DFT results

Mg2VI6 (C2/m), free-standing 2D crystal, 2-layer-thick film | rVV10 | mean electron mass 1.59 electron masses
(1 0 0)-oriented CuSbTe surface (Pnma), t_film = 12.8 Å | DFT-PBEsol | ionization potential 4.16 eV
YPtAg2 (I4/mmm), copper dopant on a silver site, substituted fraction x = 1/18 | DFT-HSE06 | substitution energy 0.18 eV
Zr2TiSi2 (P4/mbm), Sc substituting for Ti, 1 in 6 | DFT-r2SCAN | density of states within about 0.4 eV of the Fermi level 0.803 states/eV per atom
Na2Ba2UO2S4 (P-1), neutral barium self-interstitial, 44-atom simulation cell | DD-r2SCANH | computed gap between filled and empty levels 2.245 eV | net spin moment of the cell 2 μB | largest spin moment on one atom 1.115 μB
ZrMoS4 (P-3m1), neutral sulfur vacancy (site 3 of 4), 48-atom cell, μ_i = μ_i(pure element) | DFT-r2SCAN (remark: doubtful: it includes the strain energy of another functional's geometry) | defect formation energy 3.54 eV
CrPO5 (Cc), vanadium dopant on a chromium site, substituted fraction x = 1/4 | DFT-HSE06 | computed widest gap near the Fermi level 3.386 eV | computed gap between filled and empty levels 3.386 eV | net spin moment of the cell 3 μB | largest spin moment on one atom 0.907 μB
Ba2CaAu (R3m), rubidium dopant on a barium site (12-fold site), 12.5% Rb-doped | HISS | density of states within about 0.4 eV of the Fermi level 0.916 states/eV per atom
Nb3MoAl2C2 (P3m1) | PET-OMat-S (machine-learned potential) (remark: without LO-TO splitting) | top optical phonon 632 cm⁻¹
(1 0 0)-oriented SrAu2Ag2 surface (I4/mmm), t_film = 4.1 Å | DFT-HSE06 (remark: doubtful: it includes the strain energy of another functional's geometry) | surface energy 0.78 J/m²
(1 1 0)-oriented Zr3Se surface (I-4), t_film = 7.8 Å | DFT-r2SCAN | mean distance to the nearest neighbour 2.771 Å | distance between the film's outermost nuclei 5.832 Å | shortest distance between two atoms 2.698 Å
RbZnP (P-6m2) | DFT-r2SCAN | energy of formation -0.55 eV per atom
ScNbRuRh (F-43m), (110) surface, 6.7 Å film | DFT-HSE06 | computed band gap 0.00 eV
Ni5Si (Pmmn) | DFT-r2SCAN | density of states within about 0.4 eV of the Fermi level 0.900 states/eV per atom | spin polarisation near the Fermi level -40.52 % | largest spin moment on one atom 0.448 μB
CdBr2, free-standing 2D crystal | r2SCAN+rVV10 | electron affinity 3.60 eV
Mg6Y3ScCo4 (Cm) | DFT-PBEsol | computed band gap 0.00 eV
LaZrSbO6 (P312), nitrogen dopant on an oxygen site, 16.7% N-doped | BLYP | net spin moment of the cell 1 μB | largest spin moment on one atom 0.747 μB
D024 TiPt3 | AM05 | density of states within about 0.4 eV of the Fermi level 0.579 states/eV per atom
FeN2 (Pnnm), O substituting for N, 1 in 16 | optB86b-vdW | density of states within about 0.4 eV of the Fermi level 0.770 states/eV per atom
Mg2AgAlSe4 (I-42m) | DFT-HSE06 | computed smallest direct gap 2.947 eV
PdCu2Se4 (Imma), neutral selenium vacancy (next to 3 Cu and 1 Pd), 28-atom cell, μ_i = μ_i(pure element) | r2SCAN+SOC (remark: doubtful: it includes the strain energy of another functional's geometry) | defect formation energy 0.83 eV
LaMn6Sn4Ge2 (P6/mmm) | MACE-MPA-0 (machine-learned potential) | energy of formation -0.23 eV per atom
Cd2TeSe (P-4m2) | DFT (LDA) | mean electron mass 0.04 electron masses
ordered Hf0.5Zr1.5TaN3 (Cm) | DFT-HSE06 | density of states within about 0.4 eV of the Fermi level 0.275 states/eV per atom
VAlO3 (P21/m), (010) surface, 12.2 Å film | DFT-HSE06 (remark: not the ground state) | net moment 0.40 μB per atom
(11-20)-oriented HgIn4As4Se surface (R3m), t_film = 8.6 Å | DFT-HSE06 | electron affinity 3.98 eV
ScZr2Zn5 (I4/mmm), (100) surface, 6.6 Å film | DFT-HSE06 | density of states within about 0.2 eV of the Fermi level 0.579 states/eV per atom
FrAgSnCl5F (P1) | DFT-HSE06 | shear modulus (Hill average) 3.63 GPa | Young's modulus (Hill average) 9.65 GPa | energy of mixing from FrAgSnF6 and FrAgSnCl6 in the P312 structure -12.65 meV/atom | Poisson's ratio (Hill average) 0.327 | longitudinal speed of sound in a polycrystal 1.981 km/s | transverse speed of sound in a polycrystal 1.004 km/s
TiV4Cr (C2/m), (010) surface, 10.4 Å film | optB88-vdW (remark: doubtful: it includes the strain energy of another functional's geometry) | surface energy 2.55 J/m²
LaMnSiN (P4/nmm), neutral B interstitial, 32-atom cell, from the pure elements | DFT-HSE06 (remark: doubtful: it includes the strain energy of another functional's geometry) | defect formation energy 1.02 eV
(1 1 0)-oriented TiV2Ru surface (F-43m), t_film = 10.6 Å | DFT-PBEsol | work function 4.55 eV
Cs2KIrH6 (Fm-3m) | DFT-HSE06 | lattice constant a 8.866 Å | density 4.796 g/cm³ | mean distance to the nearest neighbour 2.093 Å | shortest distance between two atoms 1.691 Å